According to PBEsol, Pb3F5Br [Cmc21] (at 4.5 GPa) (remark: doubtful) has a m_e* of 0.83 m₀.